Q: What does r2SCAN give for SrMg$_{2}$N$_{2}$ [No. 164] (constrained to the CaMg$_{2}$N$_{2}$ lattice)?
A: The mean electron effective mass is 0.50 m_e.

Q: What does PBE give for Al$_{3}$PAs$_{2}$ [No. 119]?
A: The volume is 22.6 Å³/atom.